Within harmonic transition-state theory on rev-vdW-DF2, Mo(CO)6* splitting into Mo(CO)5* and CO* on the (112) facet of tetragonal MoSi2, Si-terminated, with 4.8 H per nm² preadsorbed (simulation cell of 1.65 nm² in the surface plane) (remark: this method missed its lab check on clean surfaces' barriers; any barrier to entering the layer is left out; may be too fast, as any rise to the separated fragments isn't counted) is found to have a log₁₀ of the reaction probability per gas-surface collision at 300 °C, without blocking by the layer of -7.4.
an N vacancy with added 2 H near the interface of pseudomorphic Al0.25Ga0.75N on GaN(0001) (1.0 Å into the Al0.25Ga0.75N from interface 1, the Ga face, (0001), of GaN against Al0.25Ga0.75N) was studied in TASK (remark: one site in one model; a metastable level in HSE06; the same calculation in HSE06 missed its lab check), where its +3/+2 CTL relative to the GaN VBM equals 1.93 eV and its 0/-1 CTL relative to the GaN VBM equals 2.78 eV.
Within LAK on r2SCAN geometries, an O atom (bonded to 2 In and 1 Ga; to 2 In, 1 Ga and 1 Zn without the defect; 3.70 Å from the defect) at an O vacancy (charge +2; the missing O was bonded to 1 In and 2 Ga; nearest metals Ga at 2.0 Å, In at 2.1 Å, In at 2.8 Å, Ga at 3.0 Å and Ga at 3.1 Å) in a-InGaZnO4 model prepared by cooling at 270 K/ps (remark: such values missed their lab check; a learned potential made the glass) is found to have a ¹⁷O quadrupole coupling constant (C_Q) of 4.35 MHz.
Within PBEsol, GaP [F-43m] (under (111)[1-10] shear, all other stress components relaxed) is found to have a shear component of the Cauchy stress at an imposed shear strain of 21% of 7.23 GPa, a shear component of the Cauchy stress at an imposed shear strain of 24.5% of 7.60 GPa, a shear component of the Cauchy stress at an imposed shear strain of 28% of 7.76 GPa, a shear component of the Cauchy stress at an imposed shear strain of 31.5% of 7.58 GPa and a shear component of the Cauchy stress at an imposed shear strain of 35% of 7.31 GPa.
Within r2SCAN, Ru [Fm-3m] (compression ∥ [110], all other σ_ij = 0) (remark: past the first instability in r2SCAN) is found to have a shortest Ru–Ru bond length at peak stress among bonds present in the unstrained crystal of 2.28 angstrom and a d_max(Ru–Ru) at peak stress over the neighbour pairs of the undeformed lattice of 2.74 angstrom.
A vanadium substitutional on silicon in Si2Zr [Cmcm] (most stable of the symmetry-inequivalent sites, chemical-potential limits from the pure elements or the onset of spontaneous vacancies, other compounds neglected) was studied in r2SCAN (remark: not checked against measurements), where its V impurity formation energy in the Zr-rich limit, referenced to bulk V equals 0.25 eV and its V impurity formation energy in the Si-rich limit, referenced to bulk V equals 1.04 eV.
Within HSE06, a nitrogen substitutional on oxygen in cubic In2O3 (N↑ − N↓ equivalent to 0 μB at q = +1 and 1 μB at q = 0) (remark: one charge is never the lowest (negative U); a lower electronic state was found; from an extrapolated curve; such values missed their lab check) is found to have a reorganisation energy λ for q = 0, starting at the q = +1 equilibrium geometry of 3.78 eV.
Within BEEF-vdW on rev-vdW-DF2 geometries, an ordered monolayer of the alcohol C10H5F17O (R-OH → RO* + H*, R = 1H,1H,2H,2H-perfluorodecyl, H* on a surface anion) on uncoated hexagonal La2O3 (0001) (surface density 3.74 molecules per nm², 2 in each cell) (remark: this kind of calculation missed its lab check; such changes were mostly too negative; includes a rearrangement of the surface) is found to have a coating-induced vacuum level shift without band bending of 0.71 eV.